rhodium aluminide (No. 221), self-supporting film (orientation (100), thickness 1.04 nm), 7 atomic layers, symmetric Al termination; PBEsol on rescaled r2SCAN geometries (remark: the relaxation wasn't fully converged; functionals differ widely on its moments); electronic density of states at the Fermi energy, N(E$_{F}$): 0.760 states/(eV atom)